Crystal	Theory	Electron barrier from the first layer into the second [eV]	Hole barrier from the first layer into the second [eV]	Computed first layer's gap [eV]	Computed second layer's gap [eV]
interface of GaAs₁₋ₓPₓ (x = 0.6875) with AlₓGa₁₋ₓP (x = 0.375) grown on GaP(110)	HSE06 + spin-orbit coupling	-0.168	0.500	1.878	2.210